DFT results

HSE06 on r²SCAN geometries predicts that a Zn atom (bonded to 5 O at 1.96 to 2.38 Å) in amorphous InGaZnO4 (a-InGaZnO4) (quenched sample no. 6, free of defects) (remark: such values missed their lab check; a learned potential made the glass) has a ⁶⁷Zn NMR quadrupolar coupling parameter C_Q of -19.0 MHz.
harmonic transition-state theory on r²SCAN+rVV10//rev-vdW-DF2 gives the dissociation of adsorbed Al(CH3)2Cl2 into adsorbed Al(CH3)Cl2 and CH3 on the Al-terminated Al3Ta(110) surface (remark: the same calculation in rev-vdW-DF2 missed its lab check on barriers; a lower path, on which other bonds change too, may exist) a log10 kf(200 °C) in s⁻¹ of 0.9, a log10 kf(300 °C) in s⁻¹ of 3.1, a log10 kf(400 °C) in s⁻¹ of 4.6 and a log10 of the backward rate constant in site⁻¹ s⁻¹ at 300 °C and unit coverages of -1.6.
ωB97M-V//ωB97X-D3(BJ) predicts that gaseous MoCp2H2 (name: bis(cyclopentadienyl)dihydridomolybdenum) (remark: not checked against measurements) has an ionisation energy (vertical) of 6.32 eV and an AIE of 6.15 eV.
rev-vdW-DF2 predicts that Ni_3/β-Si3N4(0001) (bare surface) (lowest-lying isomer found, unreacted with the support) (remark: the same calculation in r2SCAN+rVV10 missed its lab check; a cluster changed between flat and heaped in this method; its magnetic state differs between methods; the surface is metastable, as it has a lower form) has an average adatom–adatom binding energy per atom of the cluster, isolated-adatom reference (positive = attractive) of 0.05 eV, an energy cost of splitting off one atom as an isolated adatom of 0.08 eV and an E_form per atom (vs. bulk metal) of 0.29 eV.
scalar-relativistic r²SCAN predicts that a pair of neutral Ba and La atoms in vacuum (lowest state found, referenced to the free atoms) (remark: not checked against measurements) has a pair interaction energy at an interatomic distance of 0.8 Å of 793.3 eV, a pair interaction energy at an interatomic distance of 0.9 Å of 508.1 eV, a pair interaction energy at an interatomic distance of 1 Å of 338.3 eV and a pair interaction energy at an interatomic distance of 1.1 Å of 234.0 eV.
DFT (PBEsol) gives Sc2RuIn (space group #123) (relaxed using the r2SCAN functional) a Fermi velocity averaged over the Fermi surface of 6.34 ×10⁵ m/s.
transition-state theory on ωB97M-V//r²SCAN+rVV10 gives the reaction BuPO3H2 → O2P(OH)Bu* + H* (by O-H scission; BuPO3H2 = butylphosphonic acid) on amorphous MoO3 with 4.1 × 10¹⁴ OH/cm² (model of Mo native oxide) (surface cell area 1.46 nm², p = 10 Pa) (remark: r2SCAN+rVV10 missed its lab check on sticking probabilities; a higher saddle may lie on the way; no saddle was found; one patch of a glass that a learned potential made; the path is probably at a poor site; the product can fall back, so it assumes a further step that takes 1 s) a log10 of the net rate per site in s⁻¹ at 150 °C, for this reaction in the absence of competing ones of -3.4, a log10 of the net rate per site in s⁻¹ at 250 °C, for this reaction in the absence of competing ones of -3.8, a log10 of the net rate per site in s⁻¹ at 350 °C, for this reaction in the absence of competing ones of -5.9 and a log10 of the net rate per site in s⁻¹ at 450 °C, for this reaction in the absence of competing ones of -7.4.
vdW-DF2 predicts that Cl2 adsorbed on bare Rh(111) (coverage 1.01 per nm², reacted: split into 2 × Cl (on Rh), 1 Cl-Cl bond opened) has a shortest interfacial Cl-Rh bond, adsorbate Cl to substrate Rh of 2.54 Å.
ωB97M-V//ωB97X-D3(BJ) predicts that removal of one neutral fluorine atom from gaseous RhF3⁻ to leave RhF2⁻ (remark: not checked against measurements; a ground state's spin is unsure) has a dissociation energy (T = 0 K) of 3.61 eV.
transition-state theory on PBEsol with r²SCAN+rVV10's prefactor gives a single Mo adatom on a coherently strained Pt bilayer on a substrate of Ir(111) (remark: not checked against measurements; functionals disagree on its spin; the added element's arrangement is assumed) a site-to-site jump frequency per path along the easiest direction at 25 °C of 7.7e+08 s⁻¹, a site-to-site jump frequency per path along the easiest direction at 100 °C of 4e+09 s⁻¹, a site-to-site jump frequency per path along the easiest direction at 250 °C of 2.5e+10 s⁻¹ and a site-to-site jump frequency per path along the easiest direction at 400 °C of 7.1e+10 s⁻¹.
optB88-vdW//rev-vdW-DF2 gives the reaction CCHCCHCHO* → CCHCCHCO* + H* on Ru(0001) (remark: not checked against measurements) a ΔrE for separately adsorbed species of -0.26 eV.
PBE0-D3(BJ)/SMD//B3LYP-D4 gives the aqueous oxidation of the Ge-Si bond of GeH-Si at a corner of a ten-atom cage cut from silicon and capped with H, as on a (111) face, with Si elsewhere (a cluster model of SiGe) by peracetic acid (3 additional explicit water molecules, 1 M etchant, single-step oxidation, alternative to the lowest pathway found) (remark: this method missed its lab check; ωB97M-V's barriers for Ge and SiGe are far above those from measured etch rates) a ΔG‡(25 °C, largest rise from reactants or any earlier minimum) of 101.4 kJ/mol.
HSE06 hybrid DFT predicts that Nb substituting for W in an isolated 2H-WSe2 monolayer biaxially stretched by 2% has a thermodynamically stable charge state with the Fermi level at mid-gap of -1 e, a most positive stable charge state of 0.00 e and a most negative thermodynamically stable charge of -1 e.
transition-state theory on r²SCAN+rVV10 gives the reaction Hf(MeCp)2Me(OMe) → C14H19HfO* + H* (by C-H scission; Hf(MeCp)2Me(OMe) = methoxo(methyl)bis(methylcyclopentadienyl)hafnium) at a full inhibitor layer of trimethoxy(propyl)silane (bound by Si(nPr)(OMe)3 → SiC5H13O2* + CH2O* + ½ H2; 2.0 per nm²) on bare W(110) (1.48 nm² cell, gas at 10 Pa) (remark: not checked against measurements; the reference layer relaxed to a lower form; with estimated vibrations) an Arrhenius Ea of the reaction from the adsorbed state at 250 °C of 1.71 eV, a log10 of the frequency factor for reaction of the adsorbed molecule in s⁻¹ at 250 °C of 10.7, a common logarithm of the forward reaction rate coefficient (per second, from the adsorbed state) at 250 °C of -5.8 and a lg of the reactive collision probability at the surface at 250 °C of -14.9.
DD-RSH-CAM predicts that a cobalt-for-carbon substitution in 4H-SiC (site 2a, first coordination shell 4 × Si, average site–Si distance 1.89 Å) (remark: less sure for a partly filled d or f shell; a charge may not be stable; this method missed its lab check) has a (+1/0) CTL above the VBM of 2.54 eV, a donor ionization energy (+1/0) of 0.80 eV, an acceptor ionization energy (0/-1) of 2.66 eV and a (0/-1) CTL below the CBM of 0.67 eV.
PBE0-D3(BJ) on r²SCAN+rVV10 geometries gives the reaction B-O + HF → B-F + H-O of one molecule with one B-O bond in borosilicate glass with four B to 15 Si (modelled as Si30B8O72) (at one 1.36 Å bond picked as typical, with the attacked B bonded to 3 O, and the leaving O to 1 B and 1 Si at an angle of 143° to the bond) (remark: the same calculation in r2SCAN+rVV10 missed its lab check on reaction energies; the glass is a bond-switching model) a ΔEr with respect to the isolated gas molecule and the empty glass host (exothermic if < 0) of -0.15 eV.